YAl2Si2 in C2/m
functional: LDA+SOC
near-Fermi-level density of states (DOS, window half-width ≈ 0.2 eV): 0.580 states/eV per atom

Ru3CN2 in Amm2, on the lattice of Ta3CN2
functional: LAK
near-Fermi-level density of states (DOS, window half-width ≈ 0.2 eV): 0.651 states/eV per atom

PtSi in C2/m
functional: LDA
near-Fermi-level density of states (DOS, window half-width ≈ 0.2 eV): 0.294 states/eV per atom
⟨vF⟩: 10.56 10⁵ m/s

TiTaNb in I4mm
functional: HSE06
near-Fermi-level density of states (DOS, window half-width ≈ 0.2 eV): 1.428 states/eV per atom
⟨vF⟩: 3.666 10⁵ m/s

WTlOBr4 in C2/m, +0.8% (100) biaxial strain
functional: v2-sregTM
near-Fermi-level density of states (DOS, window half-width ≈ 0.2 eV): 0.890 states/eV per atom

CaCu2 in Imma
functional: HSE06
near-Fermi-level density of states (DOS, window half-width ≈ 0.2 eV): 0.319 states/eV per atom

L12-ordered CoPt3, [110]–[001] shear strain: +2.4%
functional: TPSS
near-Fermi-level density of states (DOS, window half-width ≈ 0.2 eV): 1.048 states/eV per atom
⟨vF⟩: 3.503 10⁵ m/s
near-EF spin polarization: -21.15 %
max. atomic spin moment ms: 2.045 Bohr magnetons
strain energy per atom: 3.361 meV per atom
shearing stress (τ): 3.100 GPa
experiment: unstrained CoPt3 (Cu3Au type, Pm-3m): ordered moment = 1.64 μB (for Co, atomically ordered)

V5Mo in P4/mmm
functional: vdW-DF2
near-Fermi-level density of states (DOS, window half-width ≈ 0.2 eV): 1.638 states/eV per atom

NaCl-type InAs, under uniaxial strain of -4.5% in the [110] direction
functional: optB88-vdW
near-Fermi-level density of states (DOS, window half-width ≈ 0.2 eV): 0.588 states/eV per atom
⟨vF⟩: 7.783 10⁵ m/s
uniaxial stress σ (positive in tension): -2.758 GPa

BaSi2 in P6/mmm, under uniaxial strain of -1% in the [11-20] direction
functional: BEEF-vdW
near-Fermi-level density of states (DOS, window half-width ≈ 0.2 eV): 0.627 states/eV per atom
⟨vF⟩: 5.385 10⁵ m/s
strain energy per atom: -0.831 meV per atom
uniaxial stress σ (positive in tension): 0.107 GPa

beta-Sn in I4_1/amd, under uniaxial strain of -1.5% in the [110] direction
functional: PBEsol
near-Fermi-level density of states (DOS, window half-width ≈ 0.2 eV): 0.464 states/eV per atom
⟨vF⟩: 12.86 10⁵ m/s
intraband plasma frequency ωp (isotropic average): 9.085 eV
product of resistivity and electron mean free path, averaged over directions: 8.363 10⁻¹⁶ Ω m²
strain energy per atom: 1.059 meV per atom
uniaxial stress σ (positive in tension): -0.984 GPa

corundum-type V2O3, under uniaxial strain of +2.4% in the [0001] direction
functional: LDA
near-Fermi-level density of states (DOS, window half-width ≈ 0.2 eV): 0.630 states/eV per atom
near-EF spin polarization: 53.10 %
max. atomic spin moment ms: 1.269 Bohr magnetons
experiment: unstrained V2O3 (R-3c): ordered moment = 1.2 μB (for V)

Ba2CuO3 in Immm, under uniaxial strain of +0.5% in the [001] direction
functional: r2SCAN
near-Fermi-level density of states (DOS, window half-width ≈ 0.2 eV): 0.115 states/eV per atom
strain energy per atom: 0.175 meV per atom
uniaxial stress σ (positive in tension): 0.632 GPa

ordered InSn0.5Ge0.5S2 in P2/m
functional: r2SCAN
near-Fermi-level density of states (DOS, window half-width ≈ 0.2 eV): 0.389 states/eV per atom
VRH shear modulus G: 25.50 GPa
aggregate Young's modulus Y (VRH): 67.55 GPa
νH: 0.324
polycrystalline longitudinal elastic wave velocity vl: 4.369 km s⁻¹
aggregate shear-wave velocity VS: 2.228 km s⁻¹

CuIrNi2Al4 in Pmm2
functional: AM05
remark: doubtful: the k-mesh, or the interpolation on it, may be too coarse
near-Fermi-level density of states (DOS, window half-width ≈ 0.2 eV): 0.287 states/eV per atom

Ba3GeN in Pm-3m, using the Ba3SnN cell parameters
functional: vdW-DF2
near-Fermi-level density of states (DOS, window half-width ≈ 0.2 eV): 1.583 states/eV per atom

CoPdNi4 in Cmmm
functional: LDA
near-Fermi-level density of states (DOS, window half-width ≈ 0.2 eV): 1.483 states/eV per atom
near-EF spin polarization: -79.40 %
max. atomic spin moment ms: 1.788 Bohr magnetons

SrMgYWO6 in Cm
functional: TM
near-Fermi-level density of states (DOS, window half-width ≈ 0.2 eV): 0.527 states/eV per atom

W3TiRh2 in Fmm2
functional: HSE06
near-Fermi-level density of states (DOS, window half-width ≈ 0.2 eV): 0.614 states/eV per atom

MoZn3 in Pm-3m
functional: PBEsol
near-Fermi-level density of states (DOS, window half-width ≈ 0.2 eV): 0.255 states/eV per atom
⟨vF⟩: 5.152 10⁵ m/s

HfAgZn4 in P4/mmm
functional: N12
near-Fermi-level density of states (DOS, window half-width ≈ 0.2 eV): 0.369 states/eV per atom

Ta2GaC MAX phase in P63/mmc, -1.2% uniaxial strain along [1-100]
functional: r²SCAN+SOC
near-Fermi-level density of states (DOS, window half-width ≈ 0.2 eV): 0.376 states/eV per atom
strain energy per atom: 1.616 meV per atom
uniaxial stress σ (positive in tension): -3.151 GPa

Ti2Te in P63/mmc
functional: HSE06
near-Fermi-level density of states (DOS, window half-width ≈ 0.2 eV): 0.481 states/eV per atom

Nb4AlC2As in P-6m2
functional: PBEsol
near-Fermi-level density of states (DOS, window half-width ≈ 0.2 eV): 0.378 states/eV per atom
VRH shear modulus G: 123.1 GPa
aggregate Young's modulus Y (VRH): 305.4 GPa
C11: 335.2 GPa
C12: 95.64 GPa
C13: 149.9 GPa

TaNbPt in Fmmm
functional: TM
near-Fermi-level density of states (DOS, window half-width ≈ 0.2 eV): 0.818 states/eV per atom

L12 PtCu3
functional: r2SCAN
near-Fermi-level density of states (DOS, window half-width ≈ 0.2 eV): 0.452 states/eV per atom
⟨vF⟩: 5.937 10⁵ m/s
intraband plasma frequency ωp (isotropic average): 6.809 eV
product of resistivity and electron mean free path, averaged over directions: 8.802 10⁻¹⁶ Ω m²

NbCrCo in Imma, P = 3 GPa
functional: HSE06
near-Fermi-level density of states (DOS, window half-width ≈ 0.2 eV): 0.621 states/eV per atom

TiGa2Al in I-4m2, using the ZrGa2Al cell parameters
functional: SCAN+rVV10
near-Fermi-level density of states (DOS, window half-width ≈ 0.2 eV): 0.367 states/eV per atom
⟨vF⟩: 5.730 10⁵ m/s

BiTe in Fm-3m
functional: BEEF-vdW
near-Fermi-level density of states (DOS, window half-width ≈ 0.2 eV): 0.871 states/eV per atom
⟨vF⟩: 10.86 10⁵ m/s

La4Hg3Zn in P4/mmm, at 8 GPa
functional: MS-PBEl
near-Fermi-level density of states (DOS, window half-width ≈ 0.2 eV): 0.868 states/eV per atom

Y4AsP2Se in P2/m, -0.75% (001) biaxial strain
functional: PBEsol
near-Fermi-level density of states (DOS, window half-width ≈ 0.2 eV): 0.208 states/eV per atom
strain energy per atom: 1.285 meV per atom
mean in-plane stress σ∥ (positive = tensile): -1.217 GPa

Nb5In in P4/mmm
functional: LDA
near-Fermi-level density of states (DOS, window half-width ≈ 0.2 eV): 0.734 states/eV per atom